Si on the Ga site (Si_Ga) (8-fold site) in CaGa₃Rh in I4mm, no. 107 (site fraction 1/15) was studied in TM, where its DOS within ~0.4 eV of E_F equals 0.478 states/eV per atom.
Within DFT-PBEsol, Ba₂GeMg₂Pb in Imma, no. 74 is found to have a volume per atom of 30.5 Å^3/atom.
RhSi₂Ti₂ in P4/mbm, no. 127 was studied in optB86b-vdW (remark: doubtful: it includes the strain energy of another functional's geometry), where its formation energy equals -0.88 eV/atom.
AlAs₃Ga₄InN₃ in P3, no. 143 was studied in DFT-PBEsol, where its DOS within ~0.4 eV of E_F equals 0.164 states/eV per atom and its Ga₅AlN₃As₃–In₅AlN₃As₃ mixing energy (P31m endmembers as reference) equals -70.78 meV/atom.
Within DFT-HSE06, ordered Pb₂Sn₀.₅Ge₀.₅Br₆ in C2/m, no. 12 is found to have a calculated band gap E_g of 2.71 eV.
The (110) surface plane of NbNi in P4/mmm, no. 123 (7.6 Å slab) was studied in DFT (LDA), where its DOS within ~0.2 eV of E_F equals 1.383 states/eV per atom.
A neutral O vacancy (Vac_O) (site 4 of 4) in F₂MgMnO₈P₂V in P1̄, no. 2 (supercell size: 30 atoms) was studied in DFT-HSE06 (remark: doubtful), where its calculated maximum bandgap in the neighbourhood of the Fermi energy equals 1.345 eV.
Within r2SCAN+SOC, Li on the Ga site (Li_Ga) (5-fold site) in Ga₃In₄Sr in P4/mmm, no. 123 (site fraction 1/12) is found to have a DOS within ~0.4 eV of E_F of 0.300 states/eV per atom.
Within r2SCAN+rVV10, a neutral Fe vacancy (V_Fe) in AlFe₂Ta in P4/mmm, no. 123 (32-atom supercell, referenced to the pure elements) is found to have an E_f of 1.40 eV.
Bi on the Se site (Bi_Se) (site 3 of 6) in MoNbSe₆W in Cm, no. 8 (site fraction 1/18) was studied in rev-vdW-DF2 (remark: doubtful: it includes the strain energy of another functional's geometry), where its substitution energy equals 2.21 eV.
Within DFT-HSE06, Hf substituting for V in tetragonal zircon BiVO4 in I41/amd (12.5% Hf) is found to have a calculated maximum bandgap in the neighbourhood of the Fermi energy of 3.545 eV and a calculated highest occupied to lowest unoccupied eigenvalue gap of 0.000 eV.
Within DFT-r2SCAN, a neutral H vacancy (next to 9 H and 3 Lu) in LuH3 in P-3c1 (24-atom cell, H-rich) (remark: doubtful: the cell isn't fully relaxed) is found to have an E_f of 1.23 eV.
Within DFT-PBEsol, neutral antisite Cu on the Sc sublattice (Cu_Sc) in Cu₄P₂Sc in P4₂/mnm, no. 136 (supercell size: 28 atoms) is found to have a DOS within ~0.4 eV of E_F of 0.268 states/eV per atom.
Li on the Be site (Li_Be) in BeP₂ in P4₁2₁2, no. 92 (site fraction 1/16) was studied in EV93 (remark: doubtful), where its total magnetization of the cell equals 0.334 μB and its maximum local spin moment equals 0.041 μB.
Within MACE-MPA-0 (machine-learned potential), WZn₃Zr₄ in P4/mmm, no. 123 is found to have an elastic modulus C44 of 67.91 GPa, a Poisson's ratio from the Hill-averaged bulk and shear moduli of 0.294, a longitudinal wave speed c_L in a polycrystal of 4.784 km/s, a polycrystalline transverse sound velocity of 2.586 km/s and a Θ_D (elastic) of 323.7 K.
ordered Zr₀.₅Ti₀.₅Ni₂ in Cmmm, no. 65 was studied in DFT-r2SCAN, where its crystallographic density D_x equals 7.838 g/cc, its average nearest-neighbor distance ⟨d_NN⟩ equals 2.570 Å, its average distance between Ti and its 10 nearest neighbours equals 2.602 Å and its average distance between Zr and its 10 nearest neighbours equals 2.617 Å.
H substituting for O (next to 2 Zr) in Ruddlesden-Popper Ba2ZrO4 in I4/mmm (1 in 20) was studied in DFT-PBEsol, where its substitution energy equals 5.45 eV.
Within DFT-r2SCAN, a neutral O vacancy (V_O) (site 1 of 4) in HfO₈Sn₃ in P2, no. 3 (24-atom supercell, referenced to the pure elements) is found to have an E_f of 4.61 eV.
Within DFT-r2SCAN, Na substituting for Ca in CaIn3 in P63/mmc (1 in 6) is found to have a DOS within ~0.4 eV of E_F of 0.470 states/eV per atom.
Zr on the Hf site (Zr_Hf) in AgHfPd₂ in P4/mmm, no. 123 (site fraction 1/8) was studied in DFT-PBEsol, where its DOS within ~0.4 eV of E_F equals 0.354 states/eV per atom.
Within DFT-r2SCAN, a neutral H interstitial in Ti2Si3C5 in Imm2 (50-atom cell, from the pure elements) is found to have an E_f of 0.63 eV.
The (101̄0) surface plane of AuBi₂Sb in R3̄m, no. 166 (11.2 Å slab) was studied in DFT-HSE06, where its DOS within ~0.2 eV of E_F equals 0.408 states/eV per atom.
Within MACE-MPA-0 (machine-learned potential), Al₂B₃GaIn₂P₈ in P222, no. 16 is found to have a G_H of 36.69 GPa, an aggregate Young's modulus Y (VRH) of 96.14 GPa, a highest Gamma-point phonon wavenumber of the calculated cell of 496.6 cm⁻¹, a Ga₃Al₂B₃P₈–In₃Al₂B₃P₈ mixing energy (P222 endmembers as reference) of 6.822 meV/atom, a Poisson's ratio from the Hill-averaged bulk and shear moduli of 0.310 and an empirical Vickers hardness estimate of 5.540 GPa.
Within DFT-r2SCAN, Al₆Cu₃Sr₂ in P6̄2m, no. 189 is found to have a volume per atom of 19.9 Å^3/atom.
The (001) surface of SrCa2Te3 in Immm (6.8 Å film) was studied in r2SCAN+D3(BJ), where its electron affinity χ equals 3.03 eV.
CaIr₂Si in I4₁/amd, no. 141 was studied in rev-vdW-DF2, where its DOS within ~0.4 eV of E_F equals 0.477 states/eV per atom.
Ir3Zn in P-6m2 was studied in DFT-PBEsol, where its calculated band gap E_g equals 0.00 eV.
Ca on the K site (Ca_K) in KLaS₄Si in P2₁, no. 4 (site fraction 1/4) was studied in DFT-r2SCAN, where its a-axis lattice constant equals 6.665 Å, its unit-cell edge length b equals 6.577 Å, its unit cell dimension c equals 8.337 Å, its avg. dopant–NN distance (8 neighbors) equals 3.172 Å and its volumetric strain based on volume per atom equals -4.893 %.
Within B3PW91, ordered Na₀.₅Li₀.₅Mg₂InSe₄ in Pm, no. 6 is found to have a 50th-percentile optical transition energy of 7.154 eV.
The (001) surface plane of AlNbO₄ in P2/c, no. 13 (12.2 Å slab) was studied in DFT-PBEsol, where its ionization energy equals 6.75 eV.
As₅In₆Sb in P4̄m2, no. 115 was studied in DFT-r2SCAN, where its formation energy equals -0.35 eV/atom.
A neutral Na vacancy in NaGaBr4 in Pnma (24-atom cell) was studied in DFT-r2SCAN, where its total magnetization of the cell equals 1 μB and its maximum local spin moment equals 0.126 μB.